With DD-RSH-CAM+SOC, we obtain for the barium lanthanum niobium oxide Ba₂LaNbO₆ (space group C2/m) (uniaxial strain ε = -1% along [010]) a calculated band-gap energy of 5.78 eV.
With LAK, we obtain for ScGaN2 (space group P2/m) (-2.4% biaxial strain in the (100) plane) a calculated lowest direct bandgap of 2.017 eV.
Calculations on the indium gallium aluminum arsenide In₂GaAlAs₄ (space group P3m1) with HSE06 yield a calculated lowest direct bandgap of 0.720 eV.
Calculations on the lead zinc tin sulfide PbZnSnS₃ (space group P3m1) with HSE06 (remark: doubtful: it includes the strain energy of another functional's geometry) yield a formation energy from the elements of -0.44 eV atom⁻¹.
With PBEsol, we obtain for Hg4Se2STe (space group Pm) a bulk modulus K of 49 GPa.
With GW (G₀W₀@r2SCAN), we obtain for the indium aluminum phosphide InAlP₂ (space group P4̄m2) a calculated lowest direct bandgap of 2.597 eV. Experimentally, Al0.5In0.5P (alloy, F-43m) has a smallest direct gap of 2.61 eV (film, 6e+17 carriers per cm³, p-type cladding layer in laser structure, photoreflectance).
Calculations on the strontium cadmium sulfide Sr₃CdS₄ (space group Pm3̄m) with r2SCAN yield an electron effective mass m* of 0.11 mₑ.
With HSE06, we obtain for RhIr intermetallic (space group P3̄m1) a cell volume per atom of 13.8 Å³/atom.